In$_{7}$P$_{6}$As in Cm by PBEsol+D3(BJ) (remark: doubtful: it includes the strain energy of another functional's geometry) -> formation energy from the elements -0.13 eV per atom
MgZrSb$_{2}$ in P-3m1 by LDA -> electronic DOS in a window of about ±0.2 eV centered on the Fermi energy 0.341 states/eV per atom, average Fermi velocity 5.385 10⁵ m/s
Ca$_{2}$PdNiAs$_{4}$ in Pm by r2SCAN -> volume per atom 19.8 Å³ per atom
Ba$_{3}$Al$_{2}$Sn$_{2}$, (100)-oriented film, ~11 Å thick by vdW-DF2 -> electronic DOS in a window of about ±0.2 eV centered on the Fermi energy 1.074 states/eV per atom
Fe$_{2}$CoNi in Pmmm, (1 1 0) face, 6.1 Å thick layer by PBEsol -> electronic DOS in a window of about ±0.2 eV centered on the Fermi energy 1.127 states/eV per atom, degree of spin polarisation around E$_{F}$ -63.65 %, maximum spin magnetic moment on a single atom 2.703 μB
9R-BaRuO$_{3}$ in R-3m, Bi atom occupying a Ru lattice site (Bi$_\text{Ru}$) (site 1 of 2), 1 of 6 replaced by LDA -> electronic DOS in a window of about ±0.4 eV centered on the Fermi energy 0.567 states/eV per atom
MnPdO$_{4}$ in C2/m, 2D sheet, 1L nanosheet by r²SCAN+rVV10 (remark: not the ground state) -> EA 6.58 eV
ZrPdSi in P-62m by HSE06 (remark: doubtful: it includes the strain energy of another functional's geometry) -> formation energy from the elements -1.10 eV per atom
Rb$_{2}$NaRhCl$_{6}$ in P-3m1 by MS2 (remark: doubtful: it includes the strain energy of another functional's geometry) -> formation energy from the elements -1.58 eV per atom
LaPdGa in P-62m by PET-OMat-S (machine-learned potential) -> formation energy from the elements -0.84 eV per atom
cubic BaSnO$_{3}$ in Pm-3m, Na atom occupying a Sn lattice site (Na$_\text{Sn}$), 1 of 8 replaced by LDA (remark: doubtful: the moment doesn't fit the electron count, so bands are partly filled on this k-mesh) -> theoretical largest energy gap near the Fermi level 1.593 eV, theoretical energy gap between occupied and unoccupied states 0.000 eV; vs observed: undoped BaSnO3 (perovskite, Pm-3m): band gap 3.1 eV
NaCN4H3O in Pmma, P substituting for C, 1 in 4 by LDA (remark: doubtful: it includes the strain energy of another functional's geometry) -> substitutional energy 1.81 eV